[an optimally tuned hybrid (PBE-based, with a spin-orbit correction)] Hf2ON2 (space group P1): calculated difference between the minimum direct gap and the fundamental gap with the optimally tuned hybrid functional = 0.18 eV
[an optimally tuned hybrid (PBE-based, with a spin-orbit correction)] K2W2O7 (potassium tungsten oxide) (space group Cmce): calculated difference between the minimum direct gap and the fundamental gap with the optimally tuned hybrid functional = 0.03 eV
[an optimally tuned hybrid (PBE-based, with a spin-orbit correction)] baryte (BaSO4): calculated difference between the minimum direct gap and the fundamental gap with the optimally tuned hybrid functional = 0.05 eV
[an optimally tuned hybrid (PBE-based, with a spin-orbit correction)] BaGa4Se7 (barium gallium selenide) (space group Pc): calculated difference between the minimum direct gap and the fundamental gap with the optimally tuned hybrid functional = 0.00 eV
[an optimally tuned hybrid (PBE-based, with a spin-orbit correction)] ordered Mg0.5Hg0.5GeP2 (space group I-4): calculated difference between the minimum direct gap and the fundamental gap with the optimally tuned hybrid functional = 0.00 eV
[an optimally tuned hybrid (PBE-based, with a spin-orbit correction)] Mg2HfTiN4 (space group P2/m): calculated difference between the minimum direct gap and the fundamental gap with the optimally tuned hybrid functional = 0.00 eV
[an optimally tuned hybrid (PBE-based, with a spin-orbit correction)] Cs2AgYCl6 (cesium silver yttrium chloride) (space group Fm-3m): calculated difference between the minimum direct gap and the fundamental gap with the optimally tuned hybrid functional = 0.33 eV
[an optimally tuned hybrid (PBE-based, with a spin-orbit correction)] MgSnN2 (magnesium tin nitride) (space group P-4m2): calculated difference between the minimum direct gap and the fundamental gap with the optimally tuned hybrid functional = 0.00 eV